{"formula": "Sr2NiAuAl4", "sg": "Amm2", "case": "biaxially strained by -2% in the (001) plane", "xc": "PBEsol", "remark": "doubtful", "energy relative to the unstrained cell [meV/atom]": 8.208}
{"formula": "BaSrAl4S8", "sg": "C222", "case": "biaxially strained by +2% in the (100) plane", "xc": "SG4", "energy relative to the unstrained cell [meV/atom]": 3.821, "mean in-plane stress, positive in tension [GPa]": 1.303}
{"formula": "UBi2O6", "sg": "P-3m1", "case": "biaxially strained by +2% in the (0001) plane", "xc": "SevenNet-0+D3(BJ) (machine-learned potential)", "energy relative to the unstrained cell [meV/atom]": 7.691, "mean in-plane stress, positive in tension [GPa]": 4.316}
{"formula": "ordered TaW0.8Mo0.2", "sg": "P4/mmm", "case": "-3% axial strain in the [110] direction", "xc": "r2SCAN", "remark": "doubtful", "energy relative to the unstrained cell [meV/atom]": 10.29}
{"formula": "SnSb2O6", "sg": "C2/c", "case": "-2.4% (001) biaxial strain, out-of-plane dimension fixed", "xc": "SOGGA11", "energy relative to the unstrained cell [meV/atom]": 12.76, "mean in-plane stress, positive in tension [GPa]": -6.035}
{"formula": "Cs2H2Te", "sg": "C2/c", "case": "biaxially strained by +2% in the (010) plane", "xc": "MS-PBEl", "energy relative to the unstrained cell [meV/atom]": 0.996, "mean in-plane stress, positive in tension [GPa]": 0.228}
{"formula": "C8H10N2O6", "sg": "P1", "case": "-2.4% axial strain in the [100] direction", "xc": "r2SCAN+D3(BJ)", "energy relative to the unstrained cell [meV/atom]": 0.278, "uniaxial stress, positive in tension [GPa]": -0.403}
{"formula": "KNaCu2TeSe", "sg": "P-3m1", "case": "+5.4% shear strain between [11-20] and [1-100]", "xc": "PET-MAD-S 1.6 (machine-learned potential)", "energy relative to the unstrained cell [meV/atom]": 7.128, "shear stress [GPa]": 1.738}
{"formula": "ScInSi2O7", "sg": "Imma", "case": "biaxially strained by -2% in the (001) plane", "xc": "r2SCAN", "energy relative to the unstrained cell [meV/atom]": 14.21, "mean in-plane stress, positive in tension [GPa]": -12.02}
{"formula": "Hf2CoNi3Si4", "sg": "Cm", "case": "+1.5% [001]/[010] shear strain", "xc": "PET-OMAD-S (machine-learned potential)", "energy relative to the unstrained cell [meV/atom]": 0.658, "shear stress [GPa]": 1.064}
{"formula": "AuIn", "sg": "Pnma", "case": "+2.4% axial strain in the [100] direction", "xc": "PBEsol", "remark": "doubtful", "energy relative to the unstrained cell [meV/atom]": 2.254}
{"formula": "Sr3SnTe4", "sg": "Pmm2", "case": "+2% uniaxial strain along [001], other dimensions held", "xc": "PBEsol", "energy relative to the unstrained cell [meV/atom]": 2.226, "uniaxial stress, positive in tension [GPa]": 1.104}
{"formula": "WMoIr2Co4", "sg": "Amm2", "case": "biaxially strained by +1% in the (001) plane", "xc": "MACE-MPA-0 (machine-learned potential)", "energy relative to the unstrained cell [meV/atom]": 4.405, "mean in-plane stress, positive in tension [GPa]": 5.421}
{"formula": "Mg2LaSmCu4", "sg": "P-6m2", "case": "+1% uniaxial deformation along [0001], cell otherwise fixed", "xc": "MACE-MPA-0 (machine-learned potential)", "energy relative to the unstrained cell [meV/atom]": 0.452, "uniaxial stress, positive in tension [GPa]": 0.694}
{"formula": "CsSrH3", "sg": "Pm-3m", "case": "+1% axial strain in the [001] direction", "xc": "r2SCAN", "energy relative to the unstrained cell [meV/atom]": 0.133, "uniaxial stress, positive in tension [GPa]": 0.431}
{"formula": "Co4Ni", "sg": "Immm", "case": "+2% (100) biaxial strain, out-of-plane dimension fixed", "xc": "PBEsol", "remark": "doubtful", "energy relative to the unstrained cell [meV/atom]": 13.47}
{"formula": "WTiIr2O8", "sg": "Cmm2", "case": "+1% biaxial strain in the (100) plane", "xc": "LDA", "energy relative to the unstrained cell [meV/atom]": 4.024, "mean in-plane stress, positive in tension [GPa]": 5.986}
{"formula": "cubic K2SnCl6", "sg": "Fm-3m", "case": "-1% biaxial strain in the (001) plane", "xc": "PET-OMat-S (machine-learned potential)", "energy relative to the unstrained cell [meV/atom]": 0.351, "mean in-plane stress, positive in tension [GPa]": -0.185}
{"formula": "ordered Cd0.5Zn0.5Se", "sg": "P3m1", "case": "biaxially strained by -1.2% in the (0001) plane", "xc": "PBEsol", "energy relative to the unstrained cell [meV/atom]": 2.504, "mean in-plane stress, positive in tension [GPa]": -1.201}
{"formula": "Sc4SeTe2", "sg": "R-3m", "case": "+1% biaxial strain in the (11-20) plane, other dimensions held", "xc": "PET-OMat-S (machine-learned potential)", "energy relative to the unstrained cell [meV/atom]": 2.299, "mean in-plane stress, positive in tension [GPa]": 1.457}
{"formula": "ordered HgS0.2Te0.8", "sg": "Imm2", "case": "biaxially strained by +3% in the (010) plane", "xc": "GAM", "energy relative to the unstrained cell [meV/atom]": 9.451, "mean in-plane stress, positive in tension [GPa]": 1.395}
{"formula": "CB4Cl6O", "sg": "R3m", "case": "+4.5% [11-20]/[0001] shear strain", "xc": "PET-OMAD-S+D3(BJ) (machine-learned potential)", "energy relative to the unstrained cell [meV/atom]": 0.204, "shear stress [GPa]": 0.103}
{"formula": "LiCu3ZrTe4", "sg": "P-43m", "case": "+2.4% shear strain between [001] and [110]", "xc": "AM05", "energy relative to the unstrained cell [meV/atom]": 0.530, "shear stress [GPa]": 0.299}
{"formula": "B2 RhAl", "case": "biaxially strained by +0.75% in the (001) plane", "xc": "MACE-MPA-0 (machine-learned potential)", "energy relative to the unstrained cell [meV/atom]": 1.548, "mean in-plane stress, positive in tension [GPa]": 2.435}